First-principles data

We ran r²SCAN on a (201)-oriented surface of lautite (CuAsS) (space group Pnma) and found that its E_vac − EF is 4.61 eV.
We ran an optimally tuned hybrid (PBE-based, with a spin-orbit correction) on CsBC2F8 (space group P21/m) and found that its calculated energy difference ΔEg between the smallest direct and fundamental band gaps using the optimally tuned (OT) hybrid is 0.13 eV.
When v_O^× in Co3Ca2O8 (space group C2/m) is calculated with r²SCAN, the total magnetic moment difference (cell with one vacancy minus perfect cell) is 2 μ_B.
We ran PBEsol on a (112)-oriented surface of IrHf2N2 (space group I4/mmm) and found that its E_surf is 2.20 J/m².
We ran r2SCAN+rVV10 on a (210)-oriented surface of Ti3P-type Ta3Si and found that its E_surf is 3.08 J/m².
When CuYTeS (space group P2_1/c) is calculated with r2SCAN+rVV10, the formation enthalpy is -1.37 eV atom⁻¹.
We ran r²SCAN on TiV6W5 (space group Immm) and found that its average volume per atom is 14.5 Å³ per atom.
When Zn2Pd6Li (space group P4_2/mnm) is calculated with r²SCAN, the formation enthalpy is -0.44 eV atom⁻¹.
When MgCdO2 (space group R-3m) is calculated with r²SCAN, the ion-clamped dielectric constant (r²SCAN) is 4.15.
We ran evGW0 from r2SCAN on α-SrCN2 and found that its smallest direct gap from eigenvalue self-consistent GW0 is 6.84 eV.
When BiScO3 (space group R3c) is calculated with HSE06, the calculated direct band gap is 4.33 eV and the calculated electronic band gap Eg with SOC included is 3.79 eV.
We ran r²SCAN on a (0001)-oriented surface of Zr5Sb3N (space group P6_3/mcm) and found that its E_vac − EF is 3.23 eV.